ULi<sub>3</sub>F<sub>6</sub> (space group P4/nmm) was studied in the learned potential PET-OMATPES, where its energy above the crystal of the most stable alternative structure found, with both relaxed and evaluated by a machine-learned potential equals 38 meV atom⁻¹.